[r2SCAN ΔSCF] amorphous In-Ga oxide (In:Ga = 2:1), O atom (of a hydroxyl; neighbours In at 2.15 Å (which has 6 O), In at 2.16 Å (6 O); H at 0.969 Å; 0.97 Å from the defect) at interstitial H (charge +1; as a hydroxyl; nearest metals In at 2.5 Å, In at 2.6 Å, In at 2.8 Å, Ga at 2.9 Å and In at 3.0 Å) (remark: a learned potential made the glass; includes a lasting rearrangement of the glass; without the cell's charged background, about 0.2 eV higher per unit of positive charge): core-level O 1s binding-energy shift (relative to its element's mean in the defect-free film) = 1.53 eV
[RPBE ΔSCF on r2SCAN+rVV10 geometries] bare, unpassivated (001) surface of the C54 polymorph of TiSi2, O atom (bonded to C and Si, and to Ti of the surface; one of 2 alike) of intact adsorbed Si(OEt)4, coverage 0.64 per nm² (remark: not checked against measurements; the thin slab distorts; the surface is metastable, as it has a lower form): core-level O 1s binding-energy shift (relative to O bonded to C and Si in gaseous Si(OEt)4, after adding the adsorbate-free surface's work function) = -2.10 eV
[r2SCAN ΔSCF] amorphous Ga-Zn oxide (Ga:Zn = 2:1), O atom (of a hydroxyl; neighbours Ga at 1.90 Å (which has 4 O), Zn at 2.11 Å (5 O), Zn at 2.14 Å (5 O); H at 1.000 Å; 1.0 Å from the defect) at interstitial H (charge +1; as a hydroxyl; nearest metals Ga at 2.3 Å, Zn at 2.4 Å, Ga at 2.5 Å, Ga at 2.5 Å and Zn at 2.6 Å) (remark: a learned potential made the glass; without the cell's charged background, about 0.2 eV higher per unit of positive charge): core-level O 1s binding-energy shift (relative to its element's mean in the defect-free film) = 0.72 eV
[HSE06 ΔSCF on r2SCAN geometries] amorphous In-Ga-Zn-O (In:Ga:Zn = 2:3:1), O atom (of a hydroxyl; neighbours In at 2.11 Å (which has 5 O), In at 2.46 Å (6 O), In at 2.51 Å (5 O); H at 0.977 Å; 0.98 Å from the defect) at interstitial H (charge -1; as a hydroxyl; nearest metals In at 2.6 Å, Ga at 2.8 Å, In at 2.9 Å, Ga at 3.0 Å and In at 3.1 Å) (remark: a learned potential made the glass; metals trap two of the electrons, and in HSE06 such forms are almost never as stable as charge +1; includes a lasting rearrangement of the glass; without the cell's charged background, about 0.2 eV higher per unit of positive charge): core-level O 1s binding-energy shift (relative to its element's mean in the defect-free film) = 1.21 eV
[HSE06 ΔSCF] amorphous Hf0.5Zr0.5O2 on an amorphous SiO2 substrate, O atom (bonded to 1 H at 0.96 Å, 1 Si at 1.68 Å and 1 Hf at 2.24 Å; bonded to the added H; 1.6 Å into the amorphous SiO2 from the interface) at interstitial H (charge +1; 2.0 Å into the amorphous SiO2 from the interface) in a stack (remark: atoms' shifts narrowly missed their lab check; one small model of the interface; includes this model's interface dipole; not converged with the cell's size): core-level O 1s binding-energy shift (relative to the mean line inside the amorphous Hf0.5Zr0.5O2 without the defect) = 3.78 eV
[LAK ΔSCF on r2SCAN geometries] amorphous In-Ga-Zn oxide (In:Ga:Zn = 3:1:1), O atom (neighbours Ga at 1.80 Å (which has 4 O), In at 2.04 Å (5 O), In at 2.32 Å (6 O); 3.34 Å from the defect) at an O vacancy holding one H (charge -1; as H on metal; the missing O was bonded to 2 In and 2 Zn; nearest metals Zn at 1.7 Å, In at 2.2 Å, Zn at 2.3 Å, In at 2.6 Å and Zn at 3.7 Å) (remark: not checked against measurements; a learned potential made the glass; it may ionize in a larger cell; metals trap two of the electrons, and in HSE06 such forms are almost never as stable as charge +1; without the cell's charged background, about 0.2 eV higher per unit of positive charge): core-level O 1s binding-energy shift (relative to its element's mean in the defect-free film) = -0.13 eV
[HSE06 ΔSCF on r2SCAN geometries] hafnon (hafnium orthosilicate), defect pair of Hf-site La and O-site F (LaHf–FO), charge 0, atom: O with 1 Si at 1.60 Å, 1 Hf at 2.15 Å and 1 La at 2.30 Å, 2.3 Å from the defect (remark: such values missed their lab check): core-level O 1s binding-energy shift (relative to the perfect crystal) = -0.43 eV
[PBEsol ΔSCF on r2SCAN+rVV10 geometries] pristine aluminum (111) substrate, O atom (bonded to C, and to Al of the surface) of intact adsorbed HCOOH, coverage 0.91 per nm² (remark: not checked against measurements): core-level O 1s binding-energy shift (relative to O bonded to C in gaseous HCOOH, after adding the adsorbate-free surface's work function) = -3.58 eV
[PBEsol ΔSCF on r2SCAN geometries] monoclinic hafnium dioxide (space group P21/c), defect pair of Hf-site Si and Hf-site La (SiHf–LaHf), charge -1, atom: O with 1 Si at 1.67 Å, 1 Hf at 2.13 Å and 1 La at 2.38 Å, 1.7 Å from the defect (remark: such values missed their lab check): core-level O 1s binding-energy shift (relative to the same site in the perfect crystal) = 0.43 eV, core-level O 1s binding-energy shift (relative to the mean over O's sites in the perfect crystal) = 0.19 eV
[HSE06 ΔSCF] amorphous Al2O3 on an amorphous InGaZn4O7 substrate, O atom (bonded to 2 Zn at 1.89 to 1.93 Å and 1 In at 2.01 Å; 6.0 Å from the defect's centre; 6.3 Å into the amorphous InGaZn4O7 from the interface) at N on O's site with added H (charge +5; spin moment 1 μB; 6.7 Å into the amorphous InGaZn4O7 from the interface) in a stack (remark: atoms' shifts narrowly missed their lab check; one small model of the interface; the mean of any spin-split line; includes a wider rearrangement of the stack; an unsure alignment; atoms move off their sites): core-level O 1s binding-energy shift (relative to the same atom without the defect) = 0.50 eV
[HSE06 ΔSCF] amorphous HfO2 on an amorphous InGaZn4O7 substrate, O atom (bonded to 2 Zn at 2.04 to 2.12 Å, 1 Hf at 2.06 Å and 1 In at 2.34 Å; 2.3 Å from the defect's centre; 1.0 Å into the amorphous InGaZn4O7 from the interface) at an O vacancy (charge 0; 0.6 Å into the amorphous InGaZn4O7 from the interface) in a stack (remark: atoms' shifts narrowly missed their lab check; one small model of the interface): core-level O 1s binding-energy shift (relative to the same atom without the defect) = 0.31 eV
[HSE06 ΔSCF on r2SCAN+rVV10 geometries] α-cristobalite SiO2(101) surface with 2.4 OSi(CH3)3 and 2.4 OH groups per nm², O atom (in a molecule with no bond to the surface; bonded to C; accepting 2 H bonds from O) of intact adsorbed 2,2,6,6-tetramethyl-3,5-heptanedione (enol), coverage 0.61 per nm² (remark: not checked against measurements; one of several forms of this termination): core-level O 1s binding-energy shift (relative to O bonded to C in gaseous Hthd) = 0.00 eV
[PBEsol ΔSCF on HSE06 geometries] Al2O3 film on a cation-terminated (001) In0.5Ga0.5As substrate, O atom (bonded to 3 Al at 1.79 to 1.89 Å; 2.8 Å from the defect's centre; 2.6 Å into the amorphous Al2O3 from the interface) at an O vacancy (charge 0; 0.8 Å into the amorphous Al2O3 from the interface) in a stack (remark: atoms' shifts narrowly missed their lab check; one small model of the interface; the alloy is an ordered stand-in; atoms move off their sites): core-level O 1s binding-energy shift (relative to the same atom without the defect) = 0.12 eV, initial-state part of the O 1s shift (relative to the same atom without the defect) = 0.33 eV, final-state (screening) part of the O 1s shift (relative to the same atom without the defect) = -0.21 eV
[r2SCAN ΔSCF] baddeleyite (zirconium oxide), defect pair of Zr-site Nb and Zr-site La (NbZr–LaZr), charge 0, atom: O with 1 Nb at 1.88 Å, 1 Zr at 2.20 Å and 1 La at 2.32 Å, 1.9 Å from the defect (remark: such values missed their lab check): core-level O 1s binding-energy shift (relative to the same site in the perfect crystal) = 0.16 eV, core-level O 1s binding-energy shift (relative to the mean over O's sites in the perfect crystal) = -0.06 eV, initial-state part of the O 1s shift (relative to the same site in the perfect crystal) = 0.32 eV, final-state (screening) part of the O 1s shift (relative to the same site in the perfect crystal) = -0.16 eV
[RPBE ΔSCF on r2SCAN+rVV10 geometries] pristine ruthenium (0001) substrate, O atom (bonded to C and Ru, and to Ru of the surface; O-C 1.29 Å, O-Ru 2.12 Å, O-surface Ru 2.30 Å; one of 2 alike) of intact adsorbed Ru(acac)3, coverage 0.63 per nm² (remark: not checked against measurements; partly dissociated, with a bond stretched by over 18%): core-level O 1s binding-energy shift (relative to O bonded to 2 H in gaseous H2O, after adding the adsorbate-free surface's work function) = -3.13 eV
[PBEsol ΔSCF on HSE06 geometries] Al2O3 on Al0.25Ga0.75N(0001), O atom (bonded to 1 Ga at 1.85 Å and 2 Al at 1.85 to 1.89 Å; 2.9 Å from the defect's centre; 0.9 Å into the amorphous Al2O3 from the interface at the Ga face (0001) of Al0.25Ga0.75N) at an N vacancy with added F (charge +2; 1.4 Å into the Al0.25Ga0.75N from the interface at the Ga face (0001) of Al0.25Ga0.75N) in a stack (remark: atoms' shifts narrowly missed their lab check; one small model of the interface; the glass has partly ordered): core-level O 1s binding-energy shift (relative to the mean line inside the amorphous Al2O3 without the defect) = 1.20 eV, initial-state part of the O 1s shift (relative to the mean line inside the amorphous Al2O3 without the defect) = 1.70 eV, final-state (screening) part of the O 1s shift (relative to the mean line inside the amorphous Al2O3 without the defect) = -0.50 eV
[r2SCAN ΔSCF on r2SCAN+rVV10 geometries] hydroxylated α-Al2O3(0001) surface with 5.1 terminal and 5.1 bridging OH groups per nm², O atom (bonded to H and C; accepting an H bond from O, donating an H bond to O) of intact adsorbed acetylacetone (enol), coverage 0.73 per nm² (remark: not checked against measurements; a bond of the surface opens): core-level O 1s binding-energy shift (relative to O bonded to H and C in gaseous Hacac) = 0.78 eV, initial-state part of the O 1s shift (relative to O bonded to H and C in gaseous Hacac) = 1.89 eV, final-state (screening) part of the O 1s shift (relative to O bonded to H and C in gaseous Hacac) = -1.11 eV
[r2SCAN ΔSCF on HSE06 geometries] SiO2 on Si0.5Ge0.5(001) strained to Si, O atom (bonded to 1 Si at 1.53 Å; 0.0 Å from the defect's centre; 5.5 Å into the amorphous SiO2 from the interface) at an O dangling bond (backed by one Si) (charge -1; 5.5 Å into the amorphous SiO2 from the interface) in a stack (remark: atoms' shifts narrowly missed their lab check; one small model of the interface; the alloy is an ordered stand-in): core-level O 1s binding-energy shift (relative to the same atom without the defect) = -5.19 eV
[HSE06 ΔSCF on r2SCAN+rVV10 geometries] bare, unpassivated (10-10) GaN, O atom (in O4Ru; bonded to Ru, and to Ga of the surface) of reacted RuO4 (split into O3Ru (on Ga and N) and O (on Ga)), coverage 1.01 per nm² (remark: not checked against measurements; other products may be lower; less sure, as electrons probably drifted into a level that the hole pulls down): core-level O 1s binding-energy shift (relative to O bonded to Ru in gaseous RuO4) = -4.12 eV
[r2SCAN ΔSCF on r2SCAN+rVV10 geometries] bare, unpassivated (100) MgO, O atom (bonded to C and Si, and to Mg of the surface; one of 4 alike) of intact adsorbed Si(OEt)4, coverage 0.71 per nm² (remark: not checked against measurements): core-level O 1s binding-energy shift (relative to O bonded to C and Si in gaseous Si(OEt)4) = -1.12 eV, initial-state part of the O 1s shift (relative to O bonded to C and Si in gaseous Si(OEt)4) = -0.05 eV, final-state (screening) part of the O 1s shift (relative to O bonded to C and Si in gaseous Si(OEt)4) = -1.07 eV
[r2SCAN ΔSCF] amorphous Ga-Zn-O with Ga:Zn = 1:1, O atom (neighbours Ga at 1.84 Å (which has 4 O), Zn at 1.92 Å (3 O), Zn at 1.93 Å (4 O); 2.82 Å from the defect) at an O vacancy holding one H (charge -1; as H on metal; the missing O was bonded to 1 Ga and 3 Zn; nearest metals Zn at 1.7 Å, Zn at 1.9 Å, Ga at 2.2 Å, Zn at 2.6 Å and Ga at 3.2 Å) (remark: not checked against measurements; a learned potential made the glass; metals trap two of the electrons; without the cell's charged background, about 0.2 eV higher per unit of positive charge): core-level O 1s binding-energy shift (relative to its element's mean in the defect-free film) = -0.47 eV
[HSE06 ΔSCF on HSE06+D3(BJ) geometries] a-HfO2/1L-MoS2 heterostructure, O atom (bonded to 3 Hf at 2.02 to 2.07 Å; 5.0 Å from the defect's centre; 4.8 Å into the amorphous HfO2 from the other interface) at an O vacancy (charge 0; 4.2 Å into the amorphous HfO2 from the interface) in a stack (remark: atoms' shifts narrowly missed their lab check; one small model of the interface): core-level O 1s binding-energy shift (relative to the same atom without the defect) = 0.02 eV
[LAK ΔSCF on r2SCAN geometries] amorphous In-Ga oxide (In:Ga = 3:1), O atom (neighbours Ga at 1.82 Å (which has 4 O), Ga at 1.84 Å (5 O), In at 2.14 Å (6 O)), defect-free, quenched sample 7 (remark: not checked against measurements; a learned potential made the glass): core-level O 1s binding-energy shift (relative to its element's mean in the defect-free film) = 0.00 eV
[PBEsol ΔSCF on HSE06 geometries] SiO2/GaN (polar faces), O atom (bonded to 4 Ga at 1.97 to 2.19 Å; 0.2 Å from the defect's centre; 1.4 Å into the GaN from the interface at the Ga face (0001) of GaN) at an N vacancy (charge 0; spin moment 1 μB; 1.3 Å into the GaN from the interface at the Ga face (0001) of GaN) in a stack (remark: atoms' shifts narrowly missed their lab check; one small model of the interface; the mean of any spin-split line; atoms move off their sites; includes this model's interface dipole): core-level O 1s binding-energy shift (relative to the mean line inside the amorphous SiO2 without the defect) = -0.23 eV